Compound  Space group  Case  Functional  Remark  Result  measured
hexagonal ZrScInC  P-6m2, no. 187  -2% isotropic strain within the (10-10) plane  PBE  -  density of states within about 0.2 eV of the Fermi energy 0.596 states/eV per atom  -
rhombohedral NbTiCN  R3m, no. 160  -  revPBE  -  density of states within about 0.2 eV of the Fermi energy 0.359 states/eV per atom; average Fermi velocity 6.018 10⁵ m/s  -
TiSTe  P-6m2  -  PBE+D3(BJ)  -  density of states within about 0.2 eV of the Fermi energy 0.762 states/eV per atom; DOS spin polarization near EF 25.00 %; max. atomic spin moment ms 0.157 μB  -
SnTiSe4  -  2D sheet  revPBE  doubtful  density of states within about 0.2 eV of the Fermi energy 0.199 states/eV per atom  -
orthorhombic MgCuO2  Pmn21, no. 31  -  r2SCAN  -  density of states within about 0.2 eV of the Fermi energy 0.428 states/eV per atom; DOS spin polarization near EF -95.91 %; max. atomic spin moment ms 0.632 μB  -
rhombohedral CdSnSbBi  R3m, no. 160  -  PBE+SOC  -  density of states within about 0.2 eV of the Fermi energy 0.146 states/eV per atom  -
α-MnAs  -  -  PBE  -  density of states within about 0.2 eV of the Fermi energy 0.677 states/eV per atom; average Fermi velocity 3.479 10⁵ m/s; DOS spin polarization near EF -20.92 %; max. atomic spin moment ms 2.964 μB  ordered moment = 3.4 μB (NiAs type, for Mn)
hexagonal TaNbN2  P-6m2, no. 187  -1.5% isotropic strain within the (0001) plane  PBE  -  density of states within about 0.2 eV of the Fermi energy 0.185 states/eV per atom; average Fermi velocity 4.184 10⁵ m/s; strain-induced change in total energy 11.63 meV/atom; average of the two in-plane principal stresses (tension taken as positive) -11.85 GPa  -
rhombohedral AgZn5AlSn  R3m, no. 160  -  PBEsol  -  density of states within about 0.2 eV of the Fermi energy 0.311 states/eV per atom  -
VW2CN2  Cm  -1.5% biaxial strain in the (010) plane  r2SCAN  -  density of states within about 0.2 eV of the Fermi energy 0.311 states/eV per atom  -
cubic HfRh3  Pm-3m, no. 221  -2.4% isotropic strain within the (001) plane  AM05  -  density of states within about 0.2 eV of the Fermi energy 0.869 states/eV per atom; average Fermi velocity 4.440 10⁵ m/s; strain-induced change in total energy 20.76 meV/atom; average of the two in-plane principal stresses (tension taken as positive) -9.653 GPa  -
A15 V3Si  Pm-3n, no. 223  8 GPa  LDA  -  density of states within about 0.2 eV of the Fermi energy 1.485 states/eV per atom  -